Formula	Space group	Case	Theory	Remark	Result
monoclinic Co8AgNiPt2	No. 10	same cell size and shape as Pt2NiAgCu8	GGA-PBEsol	-	average DOS within approximately ±0.4 eV of the Fermi level 1.152 states/eV per atom; spin polarization near the Fermi level -67.43 %; highest spin moment of any atom 1.814 μB
cubic Ti2FeS4	No. 227	P = 4 GPa	optB88-vdW	-	average DOS within approximately ±0.4 eV of the Fermi level 0.886 states/eV per atom; highest spin moment of any atom 2.616 μB
orthorhombic WAs	No. 63	(001) in-plane biaxial strain of +3%	SCAN	-	average DOS within approximately ±0.4 eV of the Fermi level 0.541 states/eV per atom
rhombohedral Co9TaHf2	No. 166	(0001) in-plane biaxial strain of +1.5%	r²SCAN	-	average DOS within approximately ±0.4 eV of the Fermi level 1.373 states/eV per atom; total energy per atom referenced to zero strain 7.586 meV/atom; ⟨σ∥⟩ (tension positive) 6.483 GPa
tetragonal In3NiAg12	No. 123	-	GGA-PBEsol	-	average DOS within approximately ±0.4 eV of the Fermi level 0.356 states/eV per atom
monoclinic Fe4SiGe3	No. 8	spin-paired calculation	WC	-	average DOS within approximately ±0.4 eV of the Fermi level 1.192 states/eV per atom
hexagonal ZrHfC2	No. 187	-	SOGGA	-	average DOS within approximately ±0.4 eV of the Fermi level 0.173 states/eV per atom; E − E(P63/mmc ordering) 5.580 meV/atom
trigonal PtRbO6I	No. 162	-	LAK	-	average DOS within approximately ±0.4 eV of the Fermi level 0.431 states/eV per atom
hexagonal In9Ir2La	No. 191	-	r²SCAN	-	average DOS within approximately ±0.4 eV of the Fermi level 0.412 states/eV per atom
orthorhombic Cu4Ti2HfSi4	No. 44	(010) in-plane biaxial strain of +1%, no out-of-plane cell relaxation	GGA-PBEsol	-	average DOS within approximately ±0.4 eV of the Fermi level 0.516 states/eV per atom; total energy per atom referenced to zero strain 2.538 meV/atom; ⟨σ∥⟩ (tension positive) 3.688 GPa
monoclinic Sb2AsTe	No. 12	P2/m ordering, 50% unlike pairs	GGA-PBEsol	doubtful: a label or description may not fit the structure that was computed	average DOS within approximately ±0.4 eV of the Fermi level 0.576 states/eV per atom; E − E(R-3m ordering) 0.734 meV/atom
TiSn2NbSe3S5	Pm	-	r2SCAN+D3(BJ)	-	average DOS within approximately ±0.4 eV of the Fermi level 0.238 states/eV per atom
trigonal Ti2Ta2NiCo6	No. 156	-	r²SCAN	-	average DOS within approximately ±0.4 eV of the Fermi level 0.864 states/eV per atom
Sb5BP6	C2/m	on the lattice of In5BP6	AM05	-	average DOS within approximately ±0.4 eV of the Fermi level 0.395 states/eV per atom
monoclinic GaPdCa	No. 14	-	GAM	-	average DOS within approximately ±0.4 eV of the Fermi level 0.443 states/eV per atom
trigonal Cr3Nb3C2N4	No. 156	-	MS-B86bl	-	average DOS within approximately ±0.4 eV of the Fermi level 0.410 states/eV per atom; spin polarization near the Fermi level 26.04 %; highest spin moment of any atom 2.813 μB
monoclinic Pt3Pd5V4	No. 5	(001) in-plane biaxial strain of +4.5%	r²SCAN	-	average DOS within approximately ±0.4 eV of the Fermi level 0.819 states/eV per atom; ⟨σ∥⟩ (tension positive) 8.759 GPa
Cu9In4	P-43m	at 10 GPa	OFR2	-	average DOS within approximately ±0.4 eV of the Fermi level 0.178 states/eV per atom
monoclinic In6S2Se2Te5	No. 12	same cell size and shape as Sb6S2Se2Te5	r2SCAN+D3(BJ)	-	average DOS within approximately ±0.4 eV of the Fermi level 0.225 states/eV per atom
monoclinic Ti2Hf3S5Se5	No. 8	(010) in-plane biaxial strain of -3%, no out-of-plane cell relaxation	r2SCAN+SOC	-	average DOS within approximately ±0.4 eV of the Fermi level 0.188 states/eV per atom
tetragonal Cu2Ir4TiZr	No. 123	P = 4 GPa	SOGGA	-	average DOS within approximately ±0.4 eV of the Fermi level 0.721 states/eV per atom
tetragonal TiW3Zr2C6	No. 99	-	r2SCAN-L	-	average DOS within approximately ±0.4 eV of the Fermi level 0.390 states/eV per atom
VPb2	Fddd	on the lattice of TaPb2	r²SCAN	-	average DOS within approximately ±0.4 eV of the Fermi level 0.868 states/eV per atom; spin polarization near the Fermi level 28.59 %; highest spin moment of any atom 2.109 μB
orthorhombic AgNiBa4O8	No. 65	-	GGA-PBEsol	-	average DOS within approximately ±0.4 eV of the Fermi level 0.750 states/eV per atom; spin polarization near the Fermi level -19.30 %; highest spin moment of any atom 0.286 μB